Calculated properties

Crystal, Case, Functional, Remark, log10 k_f(200 °C) in s⁻¹, log10 k_f(300 °C) in s⁻¹, log10 k_f(400 °C) in s⁻¹
splitting of adsorbed CH3CCHCCH3 into adsorbed CH3CCHCCH2 and one hydrogen adatom on the Al-terminated (001) face of theta-phase CuAl2 precovered with oxygen at an areal density of 10.9 atoms/nm², 1.46 nm² surface supercell, harmonic transition-state theory on optB88-vdW//rev-vdW-DF2, "the same calculation in rev-vdW-DF2 missed its lab check on clean surfaces' barriers; the surface itself rearranges; the layer has a lower arrangement that the search missed; the barrier may be too high, as the path starts above the reactants' lowest state; the layer rearranges into a higher form than its reference, and a lower one may exist; may include a further rebuilding of the surface", -5.3, -2.2, 0.0